First-principles data

monoclinic Tl2PbI3Cl (Cm, No. 8) was studied in r2SCAN, where its m_e* equals 0.54 m_e.
Within WC, monoclinic K4InI3Br2 (C2/m, No. 12) (remark: doubtful: it includes the strain energy of another functional's geometry) is found to have an E_mix (ref. K4InBr5 and K4InI5, both I4/m) of 7.013 meV/atom.